Computed values

Within DFT (PBE), Hf$_3$ZrO$_8$ (space group I-42m) (remark: doubtful: it includes the strain energy of another functional's geometry) is found to have a formation energy referenced to the P42/nmc phases of HfO$_2$ and ZrO$_2$ of 0.959 meV atom⁻¹.

Within SevenNet-0 (machine-learned potential), HfZr3O8 (space group I-42m) is found to have a formation energy referenced to the P42/nmc phases of HfO$_2$ and ZrO$_2$ of -0.429 meV atom⁻¹.

Within PBE+rVV10L, HfZrO4 (space group I41/a) (remark: doubtful: it includes the strain energy of another functional's geometry) is found to have a formation energy referenced to the P42/nmc phases of HfO$_2$ and ZrO$_2$ of 0.824 meV atom⁻¹.